We ran PET-OMat-S (machine-learned potential) on Al3PAsSb (Cm) and found that its shear modulus (VRH average) is 37.13 GPa, its modulus of elasticity (Hill average) is 93.38 GPa, its ν (Hill average) is 0.258, its empirically estimated Vickers hardness is 5.606 GPa, its polycrystalline longitudinal sound velocity is 5.719 km/s and its aggregate shear-wave velocity V_S is 3.268 km/s.
We ran r2SCAN+rVV10 on Hf6CN5 (P-3m1) (+0.5% uniaxial strain along [1-100]) and found that its average DOS within approximately ±0.4 eV of the Fermi level is 0.264 states/eV per atom.
When TiMoS4 (P-6m2) (at 6 GPa) is calculated with GFN1-xTB (tight binding), the N(E_F) is 0.158 states/eV per atom.
When a sheet of MoW3S2Se6 is calculated with GGA-PBE, the orientationally averaged effective hole mass (harmonic average) is 0.491 m₀.
When Ge2Sb2S5 (Cm) is calculated with r2SCAN meta-GGA, the atomic volume is 24.0 Å3/atom.
We ran GGA-PBEsol on PtAu (Pm-3m) and found that its average DOS within approximately ±0.2 eV of the Fermi level is 0.764 states/eV per atom, its average Fermi velocity is 4.513 10⁵ m/s, its shear modulus (VRH average) is 33.97 GPa, its modulus of elasticity (Hill average) is 97.01 GPa, its E − E(CuPt-type) is 98.53 meV atom⁻¹ and its ν (Hill average) is 0.428.
When InAl6Sb7 (R3m) (fixed InGa6Sb7 cell) is calculated with GGA-PBE, the orientationally averaged effective hole mass (harmonic average) is 0.179 m₀.
When GeSn7 (P-43m) (uniaxial [110] strain of +0.8%) is calculated with GFN1-xTB (tight binding), the strain energy is 0.393 meV atom⁻¹ and the uniaxial stress (tension positive) is 0.441 GPa.